DFT results

Compound, Space group, Theory, Electron effective mass averaged in the layer plane from r2SCAN [m0]
CdHSBr, P63mc, "derived from a calculation of effective masses (r2SCAN on HSE06+D3's structure, without spin-orbit coupling)", 0.25
Cu₃Ga₇S₁₂, "P4̄, No. 81", "derived from a calculation of effective masses (r2SCAN on HSE06+D3's structure, without spin-orbit coupling)", 0.25